DFT results

rVV10 run on TiMoTe4 (P-6m2) finished: single-crystal elastic constant C33 = 46.32 GPa, single-crystal elastic constant C44 = 11.27 GPa, Poisson's ratio (Hill) = 0.281
HISS run on CdIr2Sn2 (P-3m1) finished: single-crystal elastic constant C33 = 278.0 GPa, single-crystal elastic constant C44 = 64.51 GPa, Poisson's ratio (Hill) = 0.332, polycrystalline longitudinal sound velocity = 4.340 km/s, vt (polycrystal) = 2.176 km/s, elastic-constant Debye temperature TD = 272.3 K
rVV10 run on Ni4Bi3PTe4 (P3m1) finished: single-crystal elastic constant C33 = 52.99 GPa, single-crystal elastic constant C44 = 12.59 GPa, maximum phonon frequency at Γ (simulation cell) = 272.6 1/cm, mixing enthalpy with respect to P3m1 NiPTe and P3m1 NiBiTe = 2.424 meV per atom, Poisson's ratio (Hill) = 0.337, polycrystalline longitudinal sound velocity = 2.926 km/s
PBEsol run on YRu2GeP (I4mm) finished: single-crystal elastic constant C33 = 256.9 GPa, single-crystal elastic constant C44 = 82.14 GPa, free-carrier plasma energy averaged over all directions = 4.655 eV, Drude plasma frequency for light polarized in the basal plane = 3.885 eV, ħω_p,c = 5.901 eV, directionally averaged resistivity–mean free path product = 14.59 10⁻¹⁶ Ω m²
PBEsol run on Ba2LiAuAs2 (P-6m2) finished: single-crystal elastic constant C33 = 69.08 GPa, single-crystal elastic constant C44 = 29.68 GPa, Poisson's ratio (Hill) = 0.236, polycrystalline longitudinal sound velocity = 3.720 km/s, vt (polycrystal) = 2.186 km/s, elastic-constant Debye temperature TD = 242.5 K
PBEsol run on WVC (P-3m1) finished: single-crystal elastic constant C33 = 495.2 GPa, single-crystal elastic constant C44 = 130.1 GPa, free-carrier plasma energy averaged over all directions = 5.194 eV, Drude plasma frequency for light polarized in the basal plane = 4.934 eV, ħω_p,c = 5.679 eV, directionally averaged resistivity–mean free path product = 9.715 10⁻¹⁶ Ω m²
PBEsol run on Ta2TiSi3C6 (P3m1) finished: single-crystal elastic constant C33 = 361.3 GPa, single-crystal elastic constant C44 = 46.45 GPa, Poisson's ratio (Hill) = 0.321, polycrystalline longitudinal sound velocity = 6.939 km/s, vt (polycrystal) = 3.563 km/s, elastic-constant Debye temperature TD = 519.8 K
PBEsol run on CsMgRhCl6 (P312) finished: single-crystal elastic constant C33 = 26.69 GPa, single-crystal elastic constant C44 = 6.52 GPa, Poisson's ratio (Hill) = 0.310, polycrystalline longitudinal sound velocity = 3.227 km/s, vt (polycrystal) = 1.692 km/s, elastic-constant Debye temperature TD = 182.9 K
rVV10 run on In2Bi2Te5 (P-3m1) finished: single-crystal elastic constant C33 = 46.24 GPa, single-crystal elastic constant C44 = 13.41 GPa, Poisson's ratio (Hill) = 0.344
PBEsol run on RbKBaSnI6 (R3) finished: single-crystal elastic constant C33 = 13.93 GPa, single-crystal elastic constant C44 = 5.22 GPa, maximum phonon frequency at Γ (simulation cell) = 107.2 1/cm, mixing enthalpy with respect to R3 K2BaSnI6 and R3 Rb2BaSnI6 = 1.344 meV per atom, Poisson's ratio (Hill) = 0.381, polycrystalline longitudinal sound velocity = 2.202 km/s
PBEsol run on GaBP2 (P-4m2) finished: single-crystal elastic constant C33 = 228.3 GPa, single-crystal elastic constant C44 = 100.5 GPa, Poisson's ratio (Hill) = 0.211, Vickers hardness (empirical model) = 12.67 GPa, polycrystalline longitudinal sound velocity = 7.738 km/s, vt (polycrystal) = 4.684 km/s
PBEsol run on ScInS2 (P63/mmc) finished: single-crystal elastic constant C33 = 118.5 GPa, single-crystal elastic constant C44 = 30.17 GPa, Poisson's ratio (Hill) = 0.246, polycrystalline longitudinal sound velocity = 4.767 km/s, vt (polycrystal) = 2.768 km/s, elastic-constant Debye temperature TD = 329.2 K
PBEsol run on TiTa2V3N6 (P3m1) finished: single-crystal elastic constant C33 = 872.6 GPa, single-crystal elastic constant C44 = 225.9 GPa, Poisson's ratio (Hill) = 0.213, polycrystalline longitudinal sound velocity = 8.283 km/s, vt (polycrystal) = 4.999 km/s, elastic-constant Debye temperature TD = 780.9 K
PBEsol run on BaAu3Ag2 (P6/mmm) finished: single-crystal elastic constant C33 = 156.7 GPa, single-crystal elastic constant C44 = 26.49 GPa, Poisson's ratio (Hill) = 0.362, polycrystalline longitudinal sound velocity = 3.262 km/s, vt (polycrystal) = 1.518 km/s, elastic-constant Debye temperature TD = 183.5 K
PBEsol run on Ba2CoGa (R3m) finished: single-crystal elastic constant C33 = 20.39 GPa, single-crystal elastic constant C44 = 2.37 GPa, Poisson's ratio (Hill) = 0.409, polycrystalline longitudinal sound velocity = 2.092 km/s, vt (polycrystal) = 0.822 km/s, elastic-constant Debye temperature TD = 86.34 K
PBEsol run on La2Sc2Ge2N (I4/mmm) finished: single-crystal elastic constant C33 = 154.0 GPa, single-crystal elastic constant C44 = 34.27 GPa, Poisson's ratio (Hill) = 0.244, polycrystalline longitudinal sound velocity = 5.146 km/s, vt (polycrystal) = 2.994 km/s, elastic-constant Debye temperature TD = 356.1 K
HSE12s run on LaAgMgGa4 (P4/mmm) finished: single-crystal elastic constant C33 = 145.5 GPa, single-crystal elastic constant C44 = 39.06 GPa, Poisson's ratio (Hill) = 0.243, polycrystalline longitudinal sound velocity = 4.278 km/s, vt (polycrystal) = 2.493 km/s, elastic-constant Debye temperature TD = 295.8 K
vdW-DF-cx run on Sc2HfInC (P4/mmm) finished: single-crystal elastic constant C33 = 306.1 GPa, single-crystal elastic constant C44 = 87.81 GPa, Poisson's ratio (Hill) = 0.188, polycrystalline longitudinal sound velocity = 5.872 km/s, vt (polycrystal) = 3.641 km/s, elastic-constant Debye temperature TD = 454.3 K
r²SCAN+rVV10 run on Sn3SSe2Te3 (P3m1) (remark: doubtful: it relaxed to a cell whose proportions differ from the given one's by over 8%) finished: single-crystal elastic constant C33 = 26.88 GPa, single-crystal elastic constant C44 = 8.29 GPa, Poisson's ratio (Hill) = 0.294
PBEsol run on YPdZnGa2 (I-4m2) finished: single-crystal elastic constant C33 = 152.4 GPa, single-crystal elastic constant C44 = 44.80 GPa, free-carrier plasma energy averaged over all directions = 5.572 eV, Drude plasma frequency for light polarized in the basal plane = 5.372 eV, ħω_p,c = 5.950 eV, directionally averaged resistivity–mean free path product = 10.94 10⁻¹⁶ Ω m²
PBEsol run on BaNi3Ag2 (P6/mmm) finished: single-crystal elastic constant C33 = 201.9 GPa, single-crystal elastic constant C44 = 45.10 GPa, Poisson's ratio (Hill) = 0.310, polycrystalline longitudinal sound velocity = 4.325 km/s, vt (polycrystal) = 2.270 km/s, elastic-constant Debye temperature TD = 292.7 K
PBEsol run on MgLa2Ga3 (P4/mmm) finished: single-crystal elastic constant C33 = 109.5 GPa, single-crystal elastic constant C44 = 44.05 GPa, Poisson's ratio (Hill) = 0.284
PBEsol run on LaCu4Zn2 (I4/mmm) finished: single-crystal elastic constant C33 = 194.7 GPa, single-crystal elastic constant C44 = 38.50 GPa, Poisson's ratio (Hill) = 0.320, polycrystalline longitudinal sound velocity = 4.450 km/s, vt (polycrystal) = 2.290 km/s, elastic-constant Debye temperature TD = 310.0 K
HSE06 run on TiSi2Se6 (P-31m) finished: single-crystal elastic constant C33 = 129.8 GPa, single-crystal elastic constant C44 = 56.56 GPa, Poisson's ratio (Hill) = 0.263, polycrystalline longitudinal sound velocity = 5.469 km/s, vt (polycrystal) = 3.103 km/s, elastic-constant Debye temperature TD = 376.5 K
PBEsol run on BaLaHf2O6 (P4/mmm) finished: single-crystal elastic constant C33 = 347.4 GPa, single-crystal elastic constant C44 = 30.63 GPa, Poisson's ratio (Hill) = 0.360, polycrystalline longitudinal sound velocity = 5.350 km/s, vt (polycrystal) = 2.502 km/s, elastic-constant Debye temperature TD = 347.5 K
PBEsol run on Ba2SrCaCd (P4/mmm) finished: single-crystal elastic constant C33 = 30.91 GPa, single-crystal elastic constant C44 = 5.32 GPa, free-carrier plasma energy averaged over all directions = 2.021 eV, Drude plasma frequency for light polarized in the basal plane = 2.072 eV, ħω_p,c = 1.915 eV, directionally averaged resistivity–mean free path product = 33.67 10⁻¹⁶ Ω m²
PBEsol run on TiNbAlN (P-6m2) finished: single-crystal elastic constant C33 = 326.8 GPa, single-crystal elastic constant C44 = 139.1 GPa, Poisson's ratio (Hill) = 0.232, polycrystalline longitudinal sound velocity = 7.739 km/s, vt (polycrystal) = 4.569 km/s, elastic-constant Debye temperature TD = 634.8 K
PBEsol run on MgZn4O5 (R-3m) finished: single-crystal elastic constant C33 = 307.4 GPa, single-crystal elastic constant C44 = 64.85 GPa, Poisson's ratio (Hill) = 0.318, polycrystalline longitudinal sound velocity = 6.671 km/s, vt (polycrystal) = 3.450 km/s, elastic-constant Debye temperature TD = 540.5 K
PBEsol run on RbAgS (P63/mmc) finished: single-crystal elastic constant C33 = 42.27 GPa, single-crystal elastic constant C44 = 15.70 GPa, Poisson's ratio (Hill) = 0.269, polycrystalline longitudinal sound velocity = 3.656 km/s, vt (polycrystal) = 2.055 km/s, elastic-constant Debye temperature TD = 229.5 K
PBEsol run on Ti2MnIr2CuGa2 (P-4m2) finished: single-crystal elastic constant C33 = 281.2 GPa, single-crystal elastic constant C44 = 120.4 GPa, Poisson's ratio (Hill) = 0.320, polycrystalline longitudinal sound velocity = 5.417 km/s, vt (polycrystal) = 2.788 km/s, elastic-constant Debye temperature TD = 391.1 K
PBEsol run on ScInN2 (R3m) finished: single-crystal elastic constant C33 = 228.2 GPa, single-crystal elastic constant C44 = 35.07 GPa, Poisson's ratio (Hill) = 0.354, polycrystalline longitudinal sound velocity = 6.209 km/s, vt (polycrystal) = 2.952 km/s, elastic-constant Debye temperature TD = 402.4 K
HISS run on TaCoAl5 (P4/mmm) finished: single-crystal elastic constant C33 = 292.6 GPa, single-crystal elastic constant C44 = 79.98 GPa, Poisson's ratio (Hill) = 0.247, polycrystalline longitudinal sound velocity = 6.657 km/s, vt (polycrystal) = 3.860 km/s, elastic-constant Debye temperature TD = 518.3 K